{"formula": "CaGe2P2", "sg": "P4_2mc", "xc": "r2SCAN", "average Bader charge of Ca [e]": 1.51, "average Bader charge of Ge [e]": 0.33, "average Bader charge of P [e]": -1.09}
{"formula": "InPdTiZn", "sg": "F-43m", "xc": "r2SCAN", "average Bader charge of Ti [e]": 1.33, "average Bader charge of Pd [e]": -1.18, "average Bader charge of Zn [e]": -0.32, "average Bader charge of In [e]": 0.17}
{"formula": "ErFe4Ge2", "sg": "P4_2/mnm", "xc": "r2SCAN", "average Bader charge of Er [e]": 1.57, "average Bader charge of Fe [e]": 0.06, "average Bader charge of Ge [e]": -0.91}
{"formula": "Zr5Si2P2", "sg": "Cmce", "xc": "r2SCAN", "average Bader charge of Zr [e]": 1.39, "average Bader charge of Si [e]": -1.65, "average Bader charge of P [e]": -1.83}